Simulation summary

Neutral V_Pd in orthorhombic Sr₃Pd (Cmcm) (Pd-rich limit, 24-atom supercell) was studied in SevenNet-0 (machine-learned potential), where its formation energy equals 1.46 eV. monoclinic GaAl₂Sb₃ (010) (Cc) (d_slab = 13.0 Å) was studied in HISS+SOC, where its ionization energy equals 5.23 eV. Within DFT (LDA), a neutral Ti vacancy (site 2 of 2) in Ti2AlN (R3m) (28-atom cell) is found to have a density of states within about 0.4 eV of the Fermi level of 0.477 states/eV per atom. Hf substituting for In in CuInTe2 (I-42d) (1 in 8) was studied in DFT-r2SCAN, where its lattice constant a equals 6.231 Å, its lattice constant c equals 12.52 Å, its mean distance from the doped site to its 4 nearest neighbours equals 2.778 Å and its change in volume per atom equals 0.215 %. Within DFT-r2SCAN, monoclinic YSeO₃F (010) (P2₁/m) (d_slab = 14.0 Å) is found to have an ionization energy of 6.94 eV. Within DFT-HSE06, Ti₂ZnN MAX phase (10-10) (d_slab = 10.3 Å) is found to have a work function of 3.98 eV. Within MS1, orthorhombic CaZrO₃ (001) (Pnma) (d_slab = 8.3 Å) is found to have an electron affinity of 1.67 eV. Within DFT-HSE06, a slab cut parallel to the (001) plane of CoRh₂Te₄ (~12 Å thick, indexed on the ordered crystal's axes) is found to have a density of states within about 0.2 eV of the Fermi level of 0.400 states/eV per atom, a spin polarisation near the Fermi level of 12.95 % and a largest spin moment on one atom of 1.752 μB. Within r²SCAN+D3(BJ), Te substituting for Se in Hf2SnS5Se (P3m1) (1 in 4) is found to have a lattice constant a of 3.662 Å, a lattice constant c of 17.97 Å, a mean distance from the doped site to its 3 nearest neighbours of 2.859 Å and a change in volume per atom of 1.236 %. S_Te (4-fold site) in cubic Nb₃Sb₂Te₅ (I-43m) (substitution level 1/20) was studied in PET-OMAD-S (machine-learned potential), where its substitution energy equals -0.06 eV. orthorhombic SbPS₃ (Pmn2₁) was studied in rev-vdW-DF2, where its computed band gap equals 0.93 eV. The (010) surface of Ag7Zn2Ga2 (Imm2) (17.6 Å film) was studied in DFT-HSE06, where its computed band gap equals 0.00 eV. An atomically thin sheet of rhombohedral Hf₃VTe₈ (R-3m) (2-layer stack) was studied in rev-vdW-DF2, where its mean distance to the nearest neighbour equals 2.817 Å, its height between the outermost atoms equals 10.61 Å and its mean spacing of the layers equals 6.951 Å. monoclinic MgZnSi₂Sb₂As₂ (C2) was studied in PET-OMAD-S (machine-learned potential), where its formation energy equals -0.07 eV/atom. Neutral Osᵢ in cubic Sr₂OsH₆ (Fm-3m) (simulation box of 72 atoms) was studied in DFT (LDA) (remark: doubtful: the moment doesn't fit the electron count, so bands are partly filled on this k-mesh), where its net spin moment of the cell equals 0.556 μB and its largest spin moment on one atom equals 0.230 μB. Neutral Rh_Ge (5-fold site) in tetragonal La₂Rh₄AlGe₃ (P-4m2) (simulation box of 30 atoms) was studied in rev-vdW-DF2, where its density of states within about 0.4 eV of the Fermi level equals 0.617 states/eV per atom. A neutral W vacancy (site 2 of 3) in TaW3S2Se6 (Pmm2) (24-atom cell, from the pure elements) was studied in DFT-r2SCAN (remark: doubtful: it includes the strain energy of another functional's geometry), where its formation energy equals 4.34 eV. Within DFT-r2SCAN, neutral V_Ge (next to 2 Ta and 8 Ti) in tetragonal Ti₄TaGe₃ (I4/mcm) (vs. pure elements, 32 atoms/cell) is found to have a formation energy of 3.95 eV. rhombohedral Hf₂CSn (R-3m) was studied in r²SCAN+D3(BJ)-ATM, where its density of states within about 0.4 eV of the Fermi level equals 0.427 states/eV per atom. Neutral Hᵢ in trigonal TlCdSbBr₆ (P312) (simulation box of 27 atoms) was studied in PBEsol+SOC, where its net spin moment of the cell equals 0.990 μB, its largest spin moment on one atom equals 0.334 μB and its largest orbital moment on one atom, in size equals 0.033 μB. tetragonal TaNbC₂ (101) (I4₁/amd) (d_slab = 11.9 Å) was studied in DFT-HSE06 (remark: doubtful: it includes the strain energy of another functional's geometry), where its surface energy equals 2.44 J/m2. tetragonal Ti₂Nb (001) (I4/mmm) (d_slab = 13.1 Å) was studied in r²SCAN+SOC, where its surface energy equals 1.68 J/m2. monoclinic Cr₄Fe (010) (C2/m) (d_slab = 8.0 Å) was studied in DFT-r2SCAN (remark: doubtful), where its surface energy equals 3.23 J/m2. Within DFT (LDA), tetragonal ZrCuGeAs (100) (P4/nmm) (d_slab = 9.2 Å) (remark: doubtful: it includes the strain energy of another functional's geometry) is found to have a surface energy of 1.77 J/m2. A neutral Al vacancy (site 1 of 2) in Al2TaNbO8 (C2) (24-atom cell, from the pure elements) was studied in AM05 (remark: doubtful: it includes the strain energy of another functional's geometry), where its formation energy equals 11.80 eV. monoclinic Pb₄S₂SeTe (C2) was studied in PBE0-1/3, where its computed widest gap near the Fermi level equals 1.844 eV and its computed gap between filled and empty levels equals 1.844 eV. Within DFT-PBEsol, Os_Fe in tetragonal FeCo₄Ga₃ (P4/mmm) (substitution level 1/4) is found to have a density of states within about 0.4 eV of the Fermi level of 0.669 states/eV per atom, a spin polarisation near the Fermi level of -8.86 % and a largest spin moment on one atom of 2.778 μB. Neutral Pb_Tl in monoclinic Tl₂PbHfS₄ (C2/c) (simulation box of 32 atoms) was studied in r²SCAN+rVV10, where its computed widest gap near the Fermi level equals 0.928 eV and its computed gap between filled and empty levels equals 0.000 eV. Within DFT-HSE06, tetragonal V₄Ru₄Ni₅ (100) (I4/m) (d_slab = 4.6 Å) is found to have a density of states within about 0.2 eV of the Fermi level of 0.556 states/eV per atom. Within r²SCAN+rVV10, monoclinic NbW₃SSe₇ (Pm) is found to have a density of states within about 0.4 eV of the Fermi level of 0.330 states/eV per atom. monoclinic Sr₂FeTaO₆ (010) (P2₁/c) (d_slab = 5.6 Å) was studied in DFT-r2SCAN (remark: not the ground state), where its surface energy equals 1.11 J/m2. tetragonal Sc₂PtSn (110) (P4/mmm) (d_slab = 6.9 Å) was studied in DFT-PBEsol, where its density of states within about 0.2 eV of the Fermi level equals 0.559 states/eV per atom.